We ran LAK on r2SCAN geometries on an O atom (bonded to 2 In, 1 Ga and 1 Zn at 1.85 to 2.37 Å) in amorphous InGaZnO4 with a low mass density of 5.24 g cm⁻³ (quenched structure 7, no defects) (remark: such values missed their lab check; a learned potential made the glass) and found that its C_Q (e²qQ/h) of ¹⁷O is 2.63 MHz.
When an O atom (bonded to 3 In and 1 Zn at 2.12 to 2.23 Å) in amorphous In-Ga-Zn oxide (In:Ga:Zn = 5:1:3) (defect-free, quenched sample 2) is calculated with r2SCAN with semicore states (remark: such values missed their lab check; a learned potential made the glass), the C_Q (e²qQ/h) of ¹⁷O is 2.88 MHz.
When an O atom (bonded to 2 In and 1 Ga; 3.49 Å from the defect) at interstitial H (charge -1; as H on metal; nearest metals In at 1.7 Å, Zn at 2.3 Å, Ga at 3.0 Å, In at 3.4 Å and In at 3.4 Å) in amorphous mixed oxide of indium, gallium and zinc in the atomic proportions 2:1:1 is calculated with HSE06 on r2SCAN geometries (remark: such values missed their lab check; a learned potential made the glass; usually not the lowest form at this charge), the C_Q (e²qQ/h) of ¹⁷O is 5.06 MHz.
When an O atom (bonded to 3 Ga; 2.59 Å from the defect) at an O vacancy holding two H (charge +2; as one H on metal and a hydroxyl; the missing O was bonded to 2 Ga and 1 Zn; nearest metals Ga at 1.9 Å, Ga at 2.0 Å, Zn at 2.9 Å, Ga at 3.3 Å and Ga at 3.3 Å) in amorphous mixed oxide of indium, gallium and zinc in the atomic proportions 1:3:2 is calculated with HSE06 on r2SCAN geometries (remark: such values missed their lab check; a learned potential made the glass), the C_Q (e²qQ/h) of ¹⁷O is 5.21 MHz.